Calculated properties

Fe$_{2}$Ge$_{3}$ (P$\bar{4}$c2), V$_\text{Ge}^{0}$ (4-fold site), 40-atom cell / r²SCAN (remark: doubtful: the cells may be in different spin or electronic states, so their differences needn't come from the stated change) / mean outward shift of the defect site's first shell of neighbours -0.015 Å / largest shift of a host atom 0.459 Å
Hf4AuGeN2 (P-6m2), As substituting for Au, 1 in 4 / LDA / density of states within about 0.4 eV of the Fermi level 0.392 states/eV per atom
Hf$_{2}$ScCaN$_{4}$ (Imma), (110) surface plane, 11.4 Å film / MS0 (remark: doubtful: it includes the strain energy of another functional's geometry) / surface energy 1.2 J/m²
Ga$_{2}$PdSc$_{3}$ (P4/mmm) / PET-MAD-S 1.6 (machine-learned potential) / elastic constant C44 44.16 GPa / Poisson's ratio (Hill average) 0.334 / longitudinal speed of sound in a polycrystal 4.531 km/s / transverse speed of sound in a polycrystal 2.264 km/s / elastic Debye temperature 286.3 K
AsNbO4 (Pc), neutral As-on-Nb antisite, 24-atom cell / MS-PBEl / theoretical widest gap near the Fermi level 2.090 eV / theoretical gap between filled and empty levels 2.090 eV
LaBiO3 (Pnma), (100) surface, 9.7 Å film / BEEF-vdW (remark: doubtful: it includes the strain energy of another functional's geometry) / surface energy 0.7 J/m²
Y$_{2}$MgGeO$_{6}$ (R$\bar{3}$), (11$\bar{2}$0) surface plane, 5.4 Å film / HSE06 / mean distance to the nearest neighbour 1.939 Å / distance between the film's outermost nuclei 4.975 Å / shortest distance between two atoms 1.788 Å
AgCoZr4 (P4/mmm) / HSE12s / theoretical band gap 0.0 eV